Calculated properties

We ran LC-ωPBE-D3(BJ)/SMD//B3LYP-D4 on the Ge–H bond-breaking reaction of Ge(SiH3)(OH)2–H, a cluster model for SiGe, with OH⁻(aq) (plus 3 explicit H2O, etchant conc. 1 M, proceeding associatively on a path other than the lowest found) (remark: this method missed its lab check; ωB97M-V's barriers for Ge and SiGe are far above those from measured etch rates) and found that its maximum Gibbs energy rise from the reactants or any minimum to a later transition state at 25 °C is 103.9 kJ/mol.

We ran r2SCAN-D4/SMD//B3LYP-D4 on the breaking of the silicon–oxygen bond of Si(OH)3–OB(OH)2, a molecular model of borosilicate glass, by solvent water with the aid of H3PO4 (3 additional explicit water molecules, 1 M etchant, associative mechanism) (remark: this method missed its lab check) and found that its maximum Gibbs energy rise from the reactants or any minimum to a later transition state at 25 °C is 62.3 kJ/mol and its log10 of the Eyring rate constant per bond (s⁻¹) at 25 °C and 1 M etchant is 1.9.

When the aqueous cleavage of the Si-O bond of Si(CH3)3-OSi(CH3)3 by water (3 further explicit waters, in pure water, direct path with no adduct) is calculated with ωB97M-V/SMD//B3LYP-D4 (remark: this method missed its lab check), the maximum Gibbs energy rise from the reactants or any minimum to a later transition state at 25 °C is 162.8 kJ/mol and the lg(k/s⁻¹) per bond from Eyring theory in pure H2O at 25 °C is -15.7.

We ran ωB97M-V/C-PCM//B3LYP-D4 on the aqueous Sn(OH)2F-OSn(OH)3 + F⁻ reaction (Sn–O cleavage, SnO2 cluster model) (3 added explicit waters, c(etchant) = 1 mol/L, via initial addition of the new group to the metal) (remark: this method missed its lab check; the metal has fewer neighbors than in many solids, so may react far more easily than its film; the metal may hold too few waters; ωB97M-V's barriers on metals are below measured ones; forms with a further bridge, which can be much lower, were left out) and found that its maximum Gibbs energy rise from the reactants or any minimum to a later transition state at 25 °C is 52.0 kJ/mol and its log10 of the Eyring rate constant per bond (s⁻¹) at 25 °C and 1 M etchant is 3.7.

We ran ωB97M-V/C-PCM//B3LYP-D4 on the aqueous cleavage of the Si-N bond of SiF-NH at a corner of the cage Si4(NH)6, whose other corners bear H (a cluster model of silicon nitride) by water (associative mechanism in pure water, 3 extra explicit H2O, alternative to the lowest-energy path found) (remark: this method missed its lab check; ωB97M-V's Si-N barriers are far below those from measured etch rates) and found that its maximum Gibbs energy rise from the reactants or any minimum to a later transition state at 25 °C is 84.9 kJ/mol.

When hydrolytic Si–Si scission of SiH(GeH3)(SiH3)-SiH3, a cluster model for SiGe, in water (+3 explicit H2O, pure H2O, direct, no adduct) is calculated with LC-ωPBE-D3(BJ)/SMD//B3LYP-D4 (remark: this method missed its lab check), the maximum Gibbs energy rise from the reactants or any minimum to a later transition state at 25 °C is 152.6 kJ/mol and the lg(k/s⁻¹) per bond from Eyring theory in pure H2O at 25 °C is -13.9.

When the Ga(OH)2(H2O)-AsH2 + H2O2 reaction in water (Ga–As bond oxidation, cluster model of GaAs) (1 further explicit water, etchant at 1 mol/L, an alternative to the lowest path found, multistep oxidation) is calculated with ωB97M-V/SMD//B3LYP-D4 (remark: this method missed its lab check; rough, as a constrained structure stands in for a saddle; probably too high, as this functional overestimates saddles with a long O-O bond; the metal has fewer neighbors than in many solids, so may react far more easily than its film; the metal may hold too few waters; ωB97M-V's barriers on metals are below measured ones), the maximum Gibbs energy rise from the reactants or any minimum to a later transition state at 25 °C is 119.7 kJ/mol.

We ran PBE0-D3(BJ)/SMD//B3LYP-D4 on the aqueous cleavage of the Si-Si bond of Si(OH)3-SiH3 (a cluster model of silicon) by water (helped by HF) (3 further explicit waters, etchant at 1 mol/L, associative path) (remark: this method missed its lab check) and found that its maximum Gibbs energy rise from the reactants or any minimum to a later transition state at 25 °C is 101.9 kJ/mol and its log10 of the Eyring rate constant per bond (s⁻¹) at 25 °C and 1 M etchant is -5.1.

When the aqueous cleavage of the Si-N bond of Si(OH)2-NH in the ring Si(OH)2NH(SiH2NH)2 (a cluster model of silicon nitride) by water (+3 explicit H2O, pure H2O, direct, no adduct) is calculated with r2SCAN-D4/SMD//B3LYP-D4 (remark: this method missed its lab check; ωB97M-V's Si-N barriers are far below those from measured etch rates), the maximum Gibbs energy rise from the reactants or any minimum to a later transition state at 25 °C is 84.3 kJ/mol and the lg(k/s⁻¹) per bond from Eyring theory in pure H2O at 25 °C is -2.0.

When the aqueous cleavage of the Si-N bond of Si(OH)3-NHCH3 (a cluster model of SiCN) by acid hydrolysis with H3O⁺ (3 further explicit waters, etchant at 1 mol/L, an alternative to the lowest path found, associative path) is calculated with PBE0-D3(BJ)/SMD//B3LYP-D4 (remark: this method missed its lab check; ωB97M-V's Si-N barriers are far below those from measured etch rates), the maximum Gibbs energy rise from the reactants or any minimum to a later transition state at 25 °C is 41.0 kJ/mol.

When the aqueous cleavage of the Si-O bond of Si(OH)2-O in the ring Si(OH)2O(Si(OH)2O)3 (a cluster model of SiO2) by OH⁻ (3 additional explicit water molecules, 1 M etchant, associative mechanism) is calculated with r2SCAN-D4/SMD//B3LYP-D4 (remark: this method missed its lab check), the maximum Gibbs energy rise from the reactants or any minimum to a later transition state at 25 °C is 56.0 kJ/mol and the log10 of the Eyring rate constant per bond (s⁻¹) at 25 °C and 1 M etchant is 3.0.

We ran LC-ωPBE-D3(BJ)/SMD//B3LYP-D4 on the Hf–N hydrolysis step in wet etching of surface-oxidized hafnium nitride by aqueous acid (H3O⁺ on the Hf(OH)3-NHHf(OH)3 cluster) (hydrolysis reaction, 3 additional explicit waters, etchant concentration 1 mol/L) (remark: this method missed its lab check; rough, as its top isn't a saddle; the metal has fewer neighbors than in many solids, so may react far more easily than its film; the metal may hold too few waters; ωB97M-V's barriers on metals are below measured ones; forms with a further bridge, which can be much lower, were left out) and found that its maximum Gibbs energy rise from the reactants or any minimum to a later transition state at 25 °C is 59.4 kJ/mol and its log10 of the Eyring rate constant per bond (s⁻¹) at 25 °C and 1 M etchant is 2.4.

We ran PBE0-D3(BJ)/SMD//B3LYP-D4 on the aqueous cleavage of the Si-N bond of Si(CH3)(OH)2-NHSiH3 (a cluster model of SiCN) by HF2⁻ (3 further explicit waters, etchant at 1 mol/L, associative path) (remark: this method missed its lab check; ωB97M-V's Si-N barriers are far below those from measured etch rates) and found that its maximum Gibbs energy rise from the reactants or any minimum to a later transition state at 25 °C is 68.4 kJ/mol and its log10 of the Eyring rate constant per bond (s⁻¹) at 25 °C and 1 M etchant is 0.8.

When the aqueous cleavage of the Si-Cl bond of Si(SiH3)3-Cl (a cluster model of silicon after a halogen's etch) by NH3 (3 further explicit waters, etchant at 1 mol/L, associative path) is calculated with ωB97M-V/SMD//B3LYP-D4 (remark: this method missed its lab check; rough, as its top isn't a saddle), the maximum Gibbs energy rise from the reactants or any minimum to a later transition state at 25 °C is 46.8 kJ/mol, the log10 of the Eyring rate constant per bond (s⁻¹) at 25 °C and 1 M etchant is 4.6 and the log_10 of the per-bond second-order Eyring rate constant (M⁻¹ s⁻¹) at 25 °C in the dilute limit is 4.6.

When Si–O bond cleavage in Si(OSiH3)F2-OSiH3 (a cluster model of SiO2) by HF in aqueous solution (1 further explicit water, etchant at 1 mol/L, associative path) is calculated with ωB97M-V/C-PCM//B3LYP-D4 (remark: this method missed its lab check), the maximum Gibbs energy rise from the reactants or any minimum to a later transition state at 25 °C is 63.9 kJ/mol and the log10 of the Eyring rate constant per bond (s⁻¹) at 25 °C and 1 M etchant is 1.6.

When the aqueous cleavage of the Ge-Ge bond of Ge(SiH3)2(OH)-GeH3 (a cluster model of SiGe) by F⁻ (3 further explicit waters, etchant at 1 mol/L, direct path with no adduct) is calculated with ωB97M-V/C-PCM//B3LYP-D4 (remark: this method missed its lab check; ωB97M-V's barriers for Ge and SiGe are far above those from measured etch rates), the maximum Gibbs energy rise from the reactants or any minimum to a later transition state at 25 °C is 119.3 kJ/mol and the log10 of the Eyring rate constant per bond (s⁻¹) at 25 °C and 1 M etchant is -8.1.

When the cleavage of the Si–Si bond in the Si cluster model Si(SiH3)(OH)2-SiH3 by aqueous H2F3⁻ (3 additional explicit water molecules, 1 M etchant, associative mechanism) is calculated with ωB97M-V/SMD//B3LYP-D4 (remark: this method missed its lab check), the maximum Gibbs energy rise from the reactants or any minimum to a later transition state at 25 °C is 48.4 kJ/mol, the log10 of the Eyring rate constant per bond (s⁻¹) at 25 °C and 1 M etchant is 4.3 and the log_10 of the per-bond second-order Eyring rate constant (M⁻¹ s⁻¹) at 25 °C in the dilute limit is 4.3.

When the aqueous cleavage of the Y-O bond of Y(OH)F(H2O)-OY(OH)2(H2O) (a cluster model of Y2O3) by HF (3 further explicit waters, etchant at 1 mol/L, a path on which the metal first binds the new group) is calculated with ωB97M-V/C-PCM//B3LYP-D4 (remark: this method missed its lab check; another path, with a much lower barrier, may be taken instead; the metal has fewer neighbors than in many solids, so may react far more easily than its film; the metal may hold too few waters; ωB97M-V's barriers on metals are below measured ones; forms with a further bridge, which can be much lower, were left out), the maximum Gibbs energy rise from the reactants or any minimum to a later transition state at 25 °C is 72.5 kJ/mol and the log10 of the Eyring rate constant per bond (s⁻¹) at 25 °C and 1 M etchant is 0.1.

We ran LC-ωPBE-D3(BJ)/SMD//B3LYP-D4 on hydrolytic Si–Si scission of Si(GeH3)2(OH)-SiH3, a cluster model for SiGe, in water (associative mechanism in pure water, 3 extra explicit H2O, alternative to the lowest-energy path found) (remark: this method missed its lab check) and found that its maximum Gibbs energy rise from the reactants or any minimum to a later transition state at 25 °C is 124.0 kJ/mol.

When OH⁻ attack on a SiF3-OSi(OH)2F cluster representing SiO2 with Si–O bond rupture in aqueous medium (3 additional explicit water molecules, 1 M etchant, associative mechanism) is calculated with LC-ωPBE-D3(BJ)/SMD//B3LYP-D4 (remark: this method missed its lab check), the maximum Gibbs energy rise from the reactants or any minimum to a later transition state at 25 °C is 65.4 kJ/mol and the log10 of the Eyring rate constant per bond (s⁻¹) at 25 °C and 1 M etchant is 1.3.

When the aqueous cleavage of the Si-O bond of SiH2(SiH3)-OH (a cluster model of silicon) by HF2⁻ (3 additional explicit water molecules, 1 M etchant, associative mechanism) is calculated with LC-ωPBE-D3(BJ)/SMD//B3LYP-D4 (remark: this method missed its lab check), the maximum Gibbs energy rise from the reactants or any minimum to a later transition state at 25 °C is 61.0 kJ/mol and the log10 of the Eyring rate constant per bond (s⁻¹) at 25 °C and 1 M etchant is 2.1.

We ran r2SCAN-D4/SMD//B3LYP-D4 on aqueous Si-O bond rupture in the Si(NH2)(OH)2-OSiH3 cluster model of Si oxynitride with OH⁻ as the etching species (3 additional explicit water molecules, 1 M etchant, associative mechanism) (remark: this method missed its lab check) and found that its maximum Gibbs energy rise from the reactants or any minimum to a later transition state at 25 °C is 47.5 kJ/mol and its log10 of the Eyring rate constant per bond (s⁻¹) at 25 °C and 1 M etchant is 4.5.

We ran LC-ωPBE-D3(BJ)/SMD//B3LYP-D4 on the reaction of the F⁻ anion with the silicon nitride model compound SiF3-NHSiH3 to break the Si–N bond under aqueous conditions (1 further explicit water, etchant at 1 mol/L, an alternative to the lowest path found, associative path) (remark: this method missed its lab check; with so few waters the separated reactants lie too high, so the etchant seems too reactive; ωB97M-V's Si-N barriers are far below those from measured etch rates) and found that its maximum Gibbs energy rise from the reactants or any minimum to a later transition state at 25 °C is 84.9 kJ/mol.

When the aqueous cleavage of the Sb-O bond of Sb(OH)2-OSb(OH)2 (a cluster model of the native oxide of a III-V compound of Sb) by HF2⁻ (plus 3 explicit H2O, etchant conc. 1 M, proceeding associatively on a path other than the lowest found) is calculated with ωB97M-V/SMD//B3LYP-D4 (remark: this method missed its lab check; rough, as a constrained structure stands in for a saddle), the maximum Gibbs energy rise from the reactants or any minimum to a later transition state at 25 °C is 34.5 kJ/mol.